First-principles data

When the transition state of the gas-phase protolysis Rh(EtCp)(cod) + HCOOH → Rh(HCOO)(cod) + EtCpH (singlet path; EtCpH: 1-ethylcyclopentadiene, cod: 1,5-cyclooctadiene) is calculated with ωB97X-D3(BJ), the r(Rh–C) for the bond being broken is 2.31 angstrom, the breaking-bond Rh-C MBO is 0.74, the r(H–O) for the bond being broken is 1.22 angstrom, the breaking-bond H-O MBO is 0.46, the Rh-O distance (forming bond) is 2.14 angstrom and the BO_Mayer(Rh–O) of the forming bond is 0.27.
We ran harmonic transition-state theory on r²SCAN+rVV10//rev-vdW-DF2 on dissociation of adsorbed Al(CH3)2Cl into Al(CH3)2* and Cl* on the Al/Sc-terminated (111) surface of Al3Sc at a Cp precoverage of 3.0 nm⁻² (2.03 nm² cell) (remark: the same calculation in rev-vdW-DF2 missed its lab check on clean surfaces' barriers; the surface itself rearranges; the saddle has no imaginary mode on a rigid slab; may include a further rebuilding of the surface; may be too fast, as any rise to the separated fragments isn't counted) and found that its 200 °C forward rate constant, log10(k/s⁻¹) is 9.1, its 300 °C forward rate constant, log10(k/s⁻¹) is 9.7 and its 400 °C forward rate constant, log10(k/s⁻¹) is 10.1.